{"compound": "gaseous TiH(iPr)3⁻", "system": "doublet, anion of: hydridotriisopropyltitanium", "method": "ωB97X-D3(BJ)", "lowest Hirshfeld spin population on one isopropyl ligand": 0.02, "highest Hirshfeld spin population on one isopropyl ligand": 0.03}